At the HSE06+D3(BJ) level, a neutral vacant Cl site (site 1 of 3) in ordered RuCl₂.₅I₀.₅ in Amm2, orthorhombic (32-atom cell, from the pure elements) (remark: doubtful: it includes the strain energy of another functional's geometry) shows a defect formation enthalpy ΔH_f of 2.24 eV.
At the r2SCAN level, Co1 Ir7 Rh8 Ti8 in P2, monoclinic shows an E_form of -0.72 eV per atom.
At the PET-OMAD-S (machine-learned potential) level, the (112̄0) facet of Au2 Ba1 Ga2 Hf1 in P6̄m2, hexagonal (8.9 Å film) shows a γ_surf of 1.13 J/m².
At the r2SCAN level, a neutral H interstitial in ordered BaSe₀.₂₅Te₀.₇₅ in Cmmm, orthorhombic (32-atom cell) shows a maximum host-atom displacement Δr_max of 0.095 angstrom.
At the HSE06 level, the (110) facet of Ru1 Sn1 Ti1 V1 in F4̄3m, cubic (4.4 Å film) shows a computed bandgap energy of 0.00 eV.
According to HSE06, a (110) surface slab of Pd2 Sc3 Zn1 (about 9 Å thick, with Ni for the outermost Pd) has a computed bandgap energy of 0.00 eV.
According to vdW-DF2, In1 La2 Zn1 in P4/mmm, tetragonal (remark: doubtful: it includes the strain energy of another functional's geometry) has an E_form of -0.40 eV per atom.
At the HSE06 level, Ag2 Si2 Yb1 in I4/mmm, tetragonal shows a computed bandgap energy of 0.00 eV.
According to PBEsol, Cd1 Cl6 Sb1 Tl1 in P312, trigonal has a θ_D^el of 129.7 K.
At the r2SCAN level, Mg3 Ni2 O6 in I4/mmm, tetragonal shows a lattice parameter a of 3.553 angstrom, a unit-cell parameter c of 17.76 angstrom, a crystallographic density D_x of 4.241 g/cm³, an average nearest-neighbour interatomic distance of 1.889 angstrom and a mean Mg NN distance of 2.032 angstrom.
According to r2SCAN, a substitutional Ga impurity at the Al site (6-fold site) in brownmillerite-type dicalcium aluminate (1 in 8) has a lattice parameter a of 14.35 angstrom, a unit-cell parameter b of 5.444 angstrom, a unit-cell parameter c of 5.254 angstrom, an average of the 6 shortest interatomic distances from the doping site of 1.999 angstrom and a relative change in volume per atom of 1.090 %.
At the LDA level, a neutral Cs vacancy (site 2 of 2) in Cs3KCl4 in Cmmm (32-atom cell, from the pure elements) shows a defect formation enthalpy ΔH_f of 5.93 eV.
According to PET-MAD-S 1.6+D3(BJ) (machine-learned potential), Br3 I1 Pd1 Rb2 in Amm2, orthorhombic has a compression modulus of 12 GPa.
According to PBEsol, RuPtO4 in P21/c has a compression modulus of 267 GPa.
According to r2SCAN, Au1 Ge1 La1 in P6₃/mmc, hexagonal has a lattice parameter a of 4.479 angstrom, a unit-cell parameter c of 8.293 angstrom, a crystallographic density D_x of 9.416 g/cm³, an average nearest-neighbour interatomic distance of 2.829 angstrom and a mean La–neighbor distance (12 nearest neighbors) of 3.314 angstrom.
At the PBEsol level, a (10-10) film of LiTl2TiCl6 (about 12 Å thick (on the ordered crystal's own axes), with F for the outermost Cl) shows a net spin moment of 0.10 Bohr magnetons per atom.
According to r2SCAN, a substitutional Al impurity at the Si site in strontium disilicide (SrSi₂) in P4₃32, cubic (1 in 16) has a lattice parameter a of 6.564 angstrom, an average of the 3 shortest interatomic distances from the doping site of 2.457 angstrom and a relative change in volume per atom of 0.920 %.
According to PET-MAD-S 1.6 (machine-learned potential), the (100) facet of Ir2 P2 Y1 in P4/nmm, tetragonal (4.1 Å film) has a γ_surf of 1.33 J/m².
According to BEEF-vdW, a substitutional Zn impurity at the Pd site (next to 1 In, 6 Pd and 7 Ti) in In1 Pd3 Ti2 in P3̄m1, trigonal (1 in 18) has a substitution energy of 0.42 eV.
At the r2SCAN level, a substitutional P impurity at the Se site (site 2 of 3) in Cd7 Se6 Te1 in I4̄m2, tetragonal (1 in 12) shows a computed largest energy gap near the Fermi level of 0.840 eV and a computed energy separation between the highest filled and lowest empty states of 0.000 eV.
According to SevenNet-0 (machine-learned potential), the (001) facet of Ni1 Pd4 in I4/mmm, tetragonal (9.3 Å film) has a γ_surf of 1.37 J/m².
At the PBEsol level, N1 Sc2 in R3̄m, rhombohedral shows a compression modulus of 103 GPa.
At the BEEF-vdW level, TaPt8 in I4/mmm shows a density of states within about 0.2 eV of the Fermi energy of 0.875 states/eV per atom.
According to r2SCAN, Al1 Co2 Si1 in P4/mmm, tetragonal (remark: without LO-TO splitting) has a top zone-centre optical mode of 412 1/cm.
At the r2SCAN+SOC level, CsZnAs in C2/m (remark: doubtful: it includes the strain energy of another functional's geometry) shows an E_form of -0.56 eV per atom.
According to PET-OMAD-S (machine-learned potential), a substitutional Al impurity at the Ga site in Ga1 O1 Y3 in Cmcm, orthorhombic (1 in 6) has a substitution energy of 0.61 eV.
At the HSE06 level, the (001) facet of Ir4 Mn1 in I4/m, tetragonal (3.8 Å film) (remark: not the ground state; doubtful) shows a net spin moment of 1.05 Bohr magnetons per atom.
According to optB86b-vdW, a neutral vacant Ti site (site 4 of 4) in ordered Hf₀.₅Ti₄.₅Ge₃ in P312, trigonal (32-atom cell) has a density of states within about 0.4 eV of the Fermi energy of 0.800 states/eV per atom.
At the r2SCAN+D3(BJ)+SOC level, Ba1 Pd6 Si4 in P6̄m2, hexagonal shows a density of states within about 0.4 eV of the Fermi energy of 0.388 states/eV per atom.
According to r2SCAN, the (101̄0) facet of Ga1 Hf1 Ni1 in P6̄2m, hexagonal (17.6 Å film) has a γ_surf of 2.39 J/m².
At the LDA level, Ni3 Sc2 Si1 in P6₃/mmc, hexagonal shows a density of states within about 0.4 eV of the Fermi energy of 0.626 states/eV per atom.
According to PBEsol, the (0001) facet of hcp calcium in P6₃/mmc, hexagonal (12.8 Å film) (remark: doubtful) has a density of states within about 0.2 eV of the Fermi energy of 1.464 states/eV per atom.